Computed values

1. LaNaOS [P4/nmm, #129]: MS2 (remark: doubtful) hole mass (harmonic mean over directions) 0.853 m_e
2. ZnB2I8 [P-3m1, #164]: DFT (LDA) (remark: doubtful) hole mass (harmonic mean over directions) 1.109 m_e
3. chalcopyrite magnesium silicon phosphide, +1.5% (001) biaxial strain: mBJ hole mass (harmonic mean over directions) 0.420 m_e
4. ZrGeSi2O8 [Cmm2, #35]: DFT (PBE) hole mass (harmonic mean over directions) 1.774 m_e
5. gallium(III) selenide [P6122, #178], at p = 4.5 GPa: DFT (PBEsol) hole mass (harmonic mean over directions) 0.515 m_e
6. Li2BeSiO4 [C2221], -1.5% biaxial strain in the (001) plane, other dimensions held: DFT (PBEsol) hole mass (harmonic mean over directions) 2.086 m_e, energy relative to the unstrained cell 3.530 meV/atom, mean in-plane stress, positive in tension -3.655 GPa
7. Li2TaNbO6 [R3, #146]: DFT (PBEsol) hole mass (harmonic mean over directions) 1.775 m_e
8. ScPb2SbO6 [Fm-3m, #225]: DFT (PBEsol) (remark: doubtful) hole mass (harmonic mean over directions) 0.821 m_e
9. ordered Cd0.5Zn0.5S [R3m, #160], uniaxially strained by -1.6% along [0001]: DFT (PBE) hole mass (harmonic mean over directions) 0.347 m_e
10. ordered Hf0.25Zr0.75O2 [Pmm2, #25], uniaxially strained by -2.4% along [010]: GLLB-SC (remark: doubtful) hole mass (harmonic mean over directions) 1.352 m_e
11. yttrium chloride [P63/m, #176], uniaxially strained by -1.6% along [0001]: DFT (PBEsol) (remark: doubtful) hole mass (harmonic mean over directions) 1.148 m_e
12. SnPtSe4, sheet, on the lattice of SnPtS4: DFT (PBE) hole mass (harmonic mean over directions) 0.367 m_e
13. tantalum(V) nitride [Imm2, #44], -1.5% (001) biaxial strain: DFT (PBEsol) hole mass (harmonic mean over directions) 0.428 m_e, energy relative to the unstrained cell 9.024 meV/atom, mean in-plane stress, positive in tension -8.689 GPa
14. ordered Hf0.5Ti0.5Cl4 [P2, #3]: DFT (r2SCAN) (remark: doubtful) hole mass (harmonic mean over directions) 2.014 m_e
15. tetragonal barium titanate, -2.4% (110) biaxial strain: DFT (PBE) (remark: doubtful) hole mass (harmonic mean over directions) 1.229 m_e
16. Cd2MgWO6 [I4/m, #87], constrained to the Sr2MgWO6 lattice: DFT (PBE) (remark: doubtful) hole mass (harmonic mean over directions) 2.912 m_e